Calculated properties

According to a mean-field microkinetic model on r2SCAN+rVV10//rev-vdW-DF2 (worse than guessing on published processes), thermal ALD of HfSi on Si-terminated HfSi(210) (axes b < c < a) from Hf(N(CH3)2)4, then SiH4, then H2 (doses: 10 Pa for 2 s then 100 Pa for 10 s then 100 Pa for 10 s, with 5 s purges) (remark: this model missed its lab check; growth from the precursor alone may be false; the model has no sink for the precursor's carbon, so any that stays limits growth; saturation is unsure, as dense layers rebuild the surface; no growth of HfSi, with solid SiC favoured; that may be false, as this functional puts deposition too far uphill) has a net growth per cycle of hafnium at a deposition temperature of 100 °C of 0.00 atoms/nm², a net growth per cycle of silicon at a deposition temperature of 100 °C of 0.00 atoms/nm², a net growth per cycle of hafnium at a deposition temperature of 200 °C of 0.00 atoms/nm² and a net growth per cycle of silicon at a deposition temperature of 200 °C of 0.00 atoms/nm².